{"formula": "NV⁻ in diamond (ε = (+0.5, +0.5, 0)%, [¹³C] = 0.5%)", "xc": "Our DFT code (PBE, 216 sites) and PyCCE", "isotropic part of the ¹³C hyperfine tensor at C1 [MHz]": 117, "number of nuclear quantum memories per colour centre": 0.176, "Ramsey coherence time T2* [µs]": 3.96, "spin-echo decoherence time T2 [ms]": 1.95}
{"formula": "VV⁰ in 3C-SiC at (−2, −2, 0)% strain, 0.5% ¹³C and 1.5% ²⁹Si", "xc": "VASP (PBE) and PyCCE", "isotropic part of the ¹³C hyperfine tensor at C1 [MHz]": 57.9, "number of nuclear quantum memories per colour centre": 0.220, "Ramsey coherence time T2* [µs]": 4.75, "spin-echo decoherence time T2 [ms]": 2.99}